V-W-Mo compound V$_{3}$W$_{3}$Mo$_{2}$ (Immm, orthorhombic); HSE06; density of electronic states g(E) within roughly 0.2 eV on either side of the Fermi level 0.482 states/eV per atom
lanthanum nickel oxide La$_{2}$NiO$_{4}$ (Cmce, orthorhombic), substitutional Eu impurity at the La site, 12.5% Eu substitution; PBEsol; density of electronic states g(E) within roughly 0.4 eV on either side of the Fermi level 0.528 states/eV per atom; spin polarisation near the Fermi level 41.01 %; total spin magnetic moment of the cell 9.47 μB; maximum spin magnetic moment on a single atom 6.445 μB
zirconium titanium niobium antimonide Zr$_{3}$TiNb$_{2}$Sb$_{2}$ (I4mm, tetragonal); r²SCAN+SOC; density of electronic states g(E) within roughly 0.4 eV on either side of the Fermi level 0.676 states/eV per atom; energy of mixing ΔE$_{mix}$ (reference states: Ti$_{2}$NbSb and Zr$_{2}$NbSb, both in space group P4/mmm) 23.85 meV per atom
BaScZn2 (P4/mmm), (110) surface, 5.0 Å film; EV93; density of electronic states g(E) within roughly 0.2 eV on either side of the Fermi level 1.027 states/eV per atom